Calculated properties

crystal	case	method	remark	energy per atom referenced to the P31c structure [meV per atom]
β-trisilicon tetranitride	initial structure: P63/m	revPBE	doubtful: it includes the strain energy of another functional's geometry	1.24